Computed values

[LAK on r2SCAN geometries] a-GaZnO (Ga:Zn = 1:1), Zn atom (bonded to 5 O at 1.99 to 2.47 Å), pristine, quenched model 7 (remark: such values missed their lab check; a learned potential made the glass): ⁶⁷Zn NQCC (C_Q) = -20.9 MHz
[RPBE//rev-vdW-DF2] SiH2CH3 on iPr-amd-precovered Co/Si-terminated CoSi(100) (1.3 iPr-amd/nm²), 1.56 nm² cell, iPr-amd: N,N'-diisopropylacetamidinate (remark: the same calculation in rev-vdW-DF2 missed its lab check on clean surfaces): reaction energy to form it from the gases CH4, SiH4 and H2 = -0.02 eV